First-principles data

1. pristine β-Ga$_{2}$O$_{3}$(010), Br atom (bonded to 2 Ga of the surface) of reacted HBr (split into Br (on Ga) and H (on O)), surface coverage 0.73 nm⁻²: HSE06 ΔSCF on r²SCAN+rVV10 geometries (remark: its lab check passed, but had no case like this; the surface is metastable, as it has a lower form; other products may be lower) E$_{B}$(Br 3d5/2) (adsorbate-free surface E$_{vac}$ = 0, calibrated to one experimental line) 75.77 eV